Computed values

ωB97M-V/SMD//B3LYP-D4 with no outer waters predicts that [VOCl(OH)2(H2O)]− in water (trigonal bipyramidal, doublet) has a Wiberg bond order from V to Cl of 0.50, a Wiberg bond order from V to oxo of 1.85, a Wiberg bond order from V to hydroxide of 0.64 and a Wiberg bond order from V to water of 0.26.